Computed values

| compound | method | shortest Al–Ni bond length between adsorbate and surface [Å] | shortest aluminum-aluminum bond from adsorbate to surface [Å] | shortest H–Ni bond length between adsorbate and surface [Å] | r(Al–F) within the adsorbate [Å] | r(Al–H) within the adsorbate [Å] |
|---|---|---|---|---|---|---|
| AlHF adsorbed on Al/Ni-terminated NiAl(110) | rev-vdW-DF2 | 2.32 | 2.81 | 1.55 | 1.66 | 1.88 |